DFT results

Compound & Case & Theory & Remark & Principal ³³S hyperfine value (smallest in size) [MHz] & Principal ³³S hyperfine value (middle in size) [MHz] & Principal ³³S hyperfine value (largest in size) [MHz] \\
\hline
m-hafnium(IV) oxide & S–Ti complex (S_O–Ti_Hf), charge -1, spin 1/2, on the O site with 3 Hf at a mean 2.08 Å, about C1 symmetry, nucleus: S with 1 Ti at 2.31 Å and 2 Hf at 2.40 to 2.49 Å, part of the defect, 2.31 Å from the atom with the most spin & HSE06 & the isotropic part lacks core polarization & -6.16 & -7.42 & -9.22 \\